DFT results

indium gallium oxide (amorphous, 2 In per 1 Ga), O atom (bonded to 4 In; 3.65 Å from the defect) at interstitial H (charge +1; as a hydroxyl; nearest metals In at 2.5 Å, In at 2.5 Å, In at 2.8 Å, In at 3.0 Å and In at 3.1 Å); r2SCAN (remark: such values missed their lab check; a learned potential made the glass); C_Q(¹⁷O) 1.90 MHz; asymmetry ηQ of the quadrupole coupling tensor 0.86
gas-phase abstraction MoHCp(CO)3 + Cl → MoCp(CO)3 + HCl; r2SCAN-D4//ωB97X-D3(BJ) (remark: the same calculation in ωB97M-V missed its lab check on activation energies); activation enthalpy ΔH‡ at 298 K for the doublet pathway from isolated reactants -108.5 kJ mol⁻¹
6-atom Sn nanocluster on the CH3-capped Si(111) surface, one CH3 per top Si atom, lowest-energy isomer identified, without surface reaction; rev-vdW-DF2 (remark: the same calculation in r2SCAN+rVV10 missed its lab check; the program warned about an electronic state); per-atom atomization energy of the supported cluster, to free atoms and the bare surface 2.73 eV
V_O–F complex near the Al2O3/GaN(0001) interface, Al2O3/GaN interface #1 (Ga-polar, (0001)), 4.8 Å on the amorphous Al2O3 side; HISS (remark: one site in one model; not checked against measurements); energy required to remove the F atom to a free neutral atom at fixed defect charge +1 7.70 eV; fluorine binding energy referenced to the isolated atom in the n-type limit (Fermi energy at the CBM of GaN, positive if favorable) 5.68 eV
elementary step Ir(acac)(CO)2* → Ir(CH3C(O)CC(CH3)O)(CO)2* + H* on NH-precovered Ir(111) (5.6 NH/nm²), 1.61 nm² cell, acac: acetylacetonate; r2SCAN+rVV10//rev-vdW-DF2 (remark: the same calculation in rev-vdW-DF2 missed its lab check on clean surfaces' barriers; the layer has a lower arrangement that the search missed; the barrier may be far too high, as the path may not begin at the reactant's lowest pose; the layer rearranges into a higher form than its reference, and a lower one may exist; the search may have missed a lower arrangement of the layer); forward barrier Ea,fwd, referenced to the adsorbed reactant 1.20 eV; TS energy vs. gas-phase reactant -1.77 eV
α-quartz GeO2 (P3121), substitutional S impurity at the O site, charge +1, spin 1/2, about C1 symmetry, nucleus: O with 2 Ge at 1.73 to 1.75 Å, 3.02 Å from the atom with the most spin; PBEsol on HSE06 geometries (remark: a lower, rearranged state exists); ¹⁷O isotropic hyperfine coupling constant -3.06 MHz; electron–nuclear dipolar coupling constant T for ¹⁷O (A∥ = A_iso + 2T) -8.02 MHz; ¹⁷O CQ -6.86 MHz; site spin magnetisation (Voronoi-cell integration) 0.049 electrons
low quartz (SiO2), substitutional Hf impurity at the Si site adjacent to a substitutional N impurity at the O site, charge +2, spin 1/2, about C1 symmetry, nucleus: O with 2 Si at 1.58 to 1.61 Å, 3.46 Å from the atom with the most spin; r2SCAN on HSE06 geometries; ¹⁷O CQ -4.92 MHz; site spin magnetisation (Voronoi-cell integration) 0.016 electrons
(-111)-oriented monoclinic HfO2 after surface hydroxylation (2.3 × 10¹⁴ terminal and 2.3 × 10¹⁴ bridging OH groups/cm²), O atom (bonded to C; O-C 1.14 Å; one of 2 alike) of intact adsorbed Cr(CO)6, surface concentration Γ = 0.76 nm⁻²; HSE06 ΔSCF on r2SCAN+rVV10 geometries (remark: its lab check passed, but had no case like this; a bond of the surface opens; less sure, as electrons probably drifted into a level that the hole pulls down); O 1s binding energy (referenced to the vacuum level of the adsorbate-free surface, calibrated to one measured line) 538.53 eV; ΔEB(O 1s) relative to the substrate line 3.34 eV
interstitially incorporated Li in amorphous Ni50Zr50, largest-void insertion with ionic relaxation, mean of the per-site values; PBEsol on r2SCAN geometries (remark: not checked against measurements; a learned potential made the glass; some hops end in hardly any well); solution energy at the transition state of the lowest-barrier hop (bulk Li reference) 1.50 eV
Nb-Al compound NbAl3 (I4/mmm), substitutional Ca impurity at the Al site, lowest-energy inequivalent site; r2SCAN (remark: not checked against measurements); defect formation energy of dissolved Ca, chemical potentials fixed by bulk Ca and bulk Al 2.64 eV
pristine In0.5Ga0.5As(110), etch step *AsH2 + *AsH → *As + AsH3(g) (AsH3 forming from AsH2 and a neighbouring AsH; once the site has reacted with 3 HCl), 1.46 nm² supercell; RPBE//r2SCAN+rVV10 (remark: not checked against measurements; includes a rearrangement after desorption; other bonds change too; the alloy is an ordered stand-in; the product's form varies between like surfaces); desorption energy of the gas-phase product -0.95 eV
the aqueous cleavage of the Si-O bond of Si-OH at a corner of the cube Si8O12, whose other corners bear H (a cluster model of SiO2) by water, 3 further explicit waters, in pure water, associative path; PBE0-D3(BJ)/SMD//B3LYP-D4 (remark: this method missed its lab check); Gibbs free energy of the reactant complex relative to the separated reactants at 25 °C 11.6 kJ mol⁻¹; ΔG of TS1 for Si-O bond formation at 25 °C with respect to the separate reactants 60.5 kJ mol⁻¹; Gibbs free energy of the first intermediate (adduct) relative to the separated reactants at 25 °C 57.3 kJ mol⁻¹; second-intermediate free energy referenced to the free reactants (adduct, 25 °C) 91.8 kJ mol⁻¹; ΔG(separated reactants → adduct IM3) at 25 °C 55.0 kJ mol⁻¹; ΔG(TS4) vs. separated reactants (Si–O cleavage, 25 °C) 61.9 kJ mol⁻¹